Computed values

Compound, System, Functional, Remark, "Electron affinity (EA) based on the bulk conduction band edge, averaged over the top and bottom surfaces [eV]"
a free-standing (100) film of 6 cation layers cut from polar orthorhombic (Pca21) HfO2, "polar axis c, with 1 × (O replaced by NH) on each face per 25 Å² cell", HSE06 on r2SCAN+rVV10 geometries, not checked against measurements; sensitive to the arrangement of H; the k-mesh can miss a band edge, 1.52